Q: What does HSE06 hybrid DFT give for C₄H₁₀Cl₂N₁₀Zn (#15) (under 12 GPa pressure)?
A: The computed bandgap energy is 5.62 eV.

Q: What does HSE06 hybrid DFT give for SnCd5SeTe5 (Pm)?
A: The computed bandgap energy is 0.81 eV.

Q: What does revTPSS give for Rb2CuNiCl6 (P-3m1)?
A: The computed bandgap energy is 0.00 eV.

Task: estimate the r2SCAN meta-GGA result for O3 Pb2 Pd1 (#71).
Answer: computed bandgap energy 0.00 eV

Q: What does DD-r2SCANH give for C₁₃H₁₁Br₂N₂Sb (#8) (biaxial ε_∥ = -1%, (001) plane)?
A: The computed bandgap energy is 4.15 eV.

Task: estimate the HSE06 hybrid DFT result for MnAuNiAl (Pmmm) (remark: not the ground state; doubtful: it relaxed to a cell whose proportions differ from the given one's by over 8%).
Answer: computed bandgap energy 0.00 eV

Task: estimate the HSE06 hybrid DFT result for CsMg4PAs2 (P4/mmm).
Answer: computed bandgap energy 1.97 eV

Task: estimate the HSE06 hybrid DFT result for F6 In1 Sb1 (#12) (-3% [100] uniaxial strain).
Answer: computed bandgap energy 4.15 eV

Task: estimate the N12-SX result for Ga3 Sb1 Se6 (#11).
Answer: computed bandgap energy 1.44 eV

Task: estimate the evGW0@r2SCAN result for carbon diselenide (CSe₂) (#205) (under 0.5 GPa pressure).
Answer: computed bandgap energy 5.02 eV

Q: What does HSE06 hybrid DFT give for Bi1 La6 Se8 (#225)?
A: The computed bandgap energy is 0.00 eV.

Task: estimate the OFR2 result for ordered NbWS₃.₅Te₀.₅ (#156).
Answer: computed bandgap energy 0.00 eV